Calculated properties

DFT (r2SCAN) predicts that PdCu5Al6 (Cmmm, no. 65) has a reflectivity at 450 nm of 70 %, a reflectivity at 550 nm of 68 %, a reflectivity at 633 nm of 68 % and a reflectivity at 650 nm of 68 %.
DFT (r2SCAN) gives Ag2Zn3 (Immm, no. 71) a reflectivity at 450 nm of 76 %, a reflectivity at 550 nm of 80 %, a reflectivity at 633 nm of 83 % and a reflectivity at 650 nm of 83 %.
DFT (r2SCAN) predicts that Ca4Cu3Ge (Pmm2) has a reflectivity at 450 nm of 41 %, a reflectivity at 550 nm of 52 %, a reflectivity at 633 nm of 54 % and a reflectivity at 650 nm of 54 %.
DFT (r2SCAN) gives Zr3PdPt2Zn2In (Amm2) a reflectivity at 450 nm of 52 %, a reflectivity at 550 nm of 56 %, a reflectivity at 633 nm of 57 % and a reflectivity at 650 nm of 57 %.
DFT (r2SCAN) gives Sc2RhAl (P4/mmm, no. 123) a reflectivity at 450 nm of 46 %, a reflectivity at 550 nm of 47 %, a reflectivity at 633 nm of 52 % and a reflectivity at 650 nm of 52 %.
DFT (r2SCAN) predicts that BaCaCu2Zn2 (P-3m1) has a reflectivity at 450 nm of 66 %, a reflectivity at 550 nm of 69 %, a reflectivity at 633 nm of 63 % and a reflectivity at 650 nm of 64 %.
DFT (r2SCAN) gives MoSi (P4/nmm, no. 129) a reflectivity at 450 nm of 49 %, a reflectivity at 550 nm of 53 %, a reflectivity at 633 nm of 55 % and a reflectivity at 650 nm of 55 %.
DFT (r2SCAN) gives NbV2W2 (R-3m) a reflectivity at 450 nm of 55 %, a reflectivity at 550 nm of 59 %, a reflectivity at 633 nm of 60 % and a reflectivity at 650 nm of 60 %.